Simulation summary

## a free-standing (011) film of 5 cation layers cut from polar orthorhombic (Pmn21) HfO2, indexed on a 3.4 × 5.1 × 3.8 Å cell, with 1 × (OH⁻ added on the positive face and H⁺ added on the negative face) per 43 Å² cell, faces named by its polarization as cut
one-shot HSE06 on r²SCAN+rVV10 orbitals and geometries results
remark: not checked against measurements; the film left that phase as it relaxed, and what it became depends on the search
slab energy in excess of the bulk crystal and free H$_{2}$O at 0 K, divided by the total area of both surfaces: 0.830 J/m^2
energy measured from the monoclinic (P21/c) bulk and a reservoir of free H$_{2}$O at 0 K: 361.1 meV per cation